Computed values

* Si2H6* splitting into 2 SiH3* on Si-terminated TaSi2(10-12) precovered with 7.9 Br per nm², A = 1.53 nm²: rev-vdW-DF2 (remark: not checked against measurements; the surface itself rearranges; it may split as it lands; an adsorbed state may be short-lived; the layer has a lower arrangement that the search missed; may include a further rebuilding of the surface) ΔE_rxn (species adsorbed separately) 1.38 eV
* amorphous Ga2O3, O atom (bonded to 3 Ga; 3.45 Å from the defect) (the lower in coupling of 2 such) at an O vacancy with one H 2.4 Å away (charge -1; as H on metal; the missing O was bonded to 4 Ga; the metals nearest to the vacant site are Ga at 1.2 Å, Ga at 1.5 Å, Ga at 3.2 Å, Ga at 3.4 Å and Ga at 3.4 Å): LAK on r2SCAN geometries (remark: such values missed their lab check; a learned potential made the glass; metals trap two of the electrons) ¹⁷O quadrupolar coupling constant C_Q 3.92 MHz